First-principles data

formula & space group & case & functional & remark & result \\
\hline
niobium diselenide(0001) surface & P-62c & - & r2SCAN+rVV10 & - & surface formation energy 0.15 J m-2 \\
Li2BeGeS4 & I-4 & - & r²SCAN & - & mass per unit volume 2.53 g cm⁻³; energy relative to competing phases -13 meV atom⁻¹; cohesive energy 3.92 eV atom⁻¹ \\
ZrTaN2(10-10) surface & P6_3/mmc & - & r²SCAN & - & E_vac − EF 3.36 eV \\
Cs2PtO2 & I4/mmm & - & r2SCAN+rVV10 & - & maximum magnetic moment on an individual atom 0.69 μB; saturation magnetisation μ_0M_s 0.00 T; lowest energy among non-FM spin configurations, referenced to FM -3 meV per magnetic atom \\
Hf3Pt3In2Sb & Imm2 & - & GGA-PBEsol & - & heat of formation -0.84 eV atom⁻¹ \\
CaCoNiSi2(001) surface & I-4m2 & - & r²SCAN & - & surface formation energy 1.40 J m-2 \\
CsCl-type IrGa & - & V_Ir^{×} defect & r²SCAN & - & ΔM_tot per vacancy 0.00 μB \\
MgTiV4O9(01-13) surface & P-3 & - & r²SCAN & - & surface formation energy 1.49 J m-2 \\
Pr2SiO4Te & P21/c & - & HSE & 4f levels left out & calculated Eg (direct) 2.52 eV; calculated Eg^SOC 2.39 eV \\
Cu2CdGe3S8(101) surface & P1 & - & r²SCAN & may be polar & surface formation energy 0.39 J m-2 \\
NaWS3 & P-1 & - & G0W0 from r2SCAN (with r2SCAN's spin-orbit coupling added) & - & calculated min. direct gap (G0W0, incl. SOC) 2.57 eV; calculated difference between the direct and fundamental band gaps (G0W0+SOC) 0.10 eV \\
Cu2CdGeTe2S2 & C2 & - & r2SCAN+rVV10 & - & heat of formation -0.34 eV atom⁻¹ \\